DFT-r2SCAN predicts that Zr₃GeB (Cmcm) has an elastic tensor component C11 of 215 GPa, an elastic tensor component C12 of 120 GPa, an elastic tensor component C13 of 79.4 GPa, an elastic tensor component C22 of 145 GPa, an elastic tensor component C23 of 90.3 GPa and an elastic tensor component C33 of 277 GPa.

DFT-r2SCAN gives NpPa₃Na₄N₈ (R3̄m) an average electron effective mass of 6.40 m0.

DFT-r2SCAN gives CuRu₂La₄ (Cm) a lanthanum 5d density of states at the Fermi energy per eV per lanthanum atom of 0.69, a lanthanum 4f density of states at the Fermi energy per eV per lanthanum atom of 0.058, a ruthenium 4d density of states at the Fermi energy per eV per ruthenium atom of 0.30 and a copper 3d density of states at the Fermi energy per eV per copper atom of 0.048.

DFT-r2SCAN predicts that LaRuGa2 (P21/m) has a lanthanum 5d occupation number per atom of 2.2, an E_F-referenced center of mass of the occupied La 5d partial DOS of -2.77 eV, a lanthanum 4f occupation number per atom of 0.3, an E_F-referenced center of mass of the occupied La 4f partial DOS of -1.55 eV, a ruthenium 4d occupation number per atom of 7.4 and an E_F-referenced center of mass of the occupied Ru 4d partial DOS of -2.13 eV.